Computed values

With r2SCAN on r2SCAN+rVV10 geometries, we obtain for a surface Ru atom (bonded to O and 9 Ru, and to Cl of the adsorbate; 1.1 Å below the adsorbate-free surface's top heavy atom) beside reacted SiMe2Cl2 (split into C2H6ClSi (on O and Ru) and Cl (on Ru)) on (0001) face of ruthenium with 25% of its hcp hollows filled by oxygen in a 2×2 superstructure (coverage = 0.99/nm2) (remark: other products may be lower) a ground-state QTAIM charge of Ru of 0.32 e and a Bader charge on Ru in the core-hole state, including the charge of the hole of 0.01 e.

With r2SCAN on r2SCAN+rVV10 geometries, we obtain for a surface Ru atom (bonded to 6 Al and 4 Ru, and to O of the adsorbate; level with the adsorbate-free surface's top heavy atom; one of 4 alike) beside reacted O2 (split into 2 × O (on Al and Ru)) on bare RuAl(110) (coverage 1.00 per nm²) (remark: other products may be lower) a ground-state QTAIM charge of Ru of -1.46 e and a Bader charge on Ru in the core-hole state, including the charge of the hole of -1.35 e.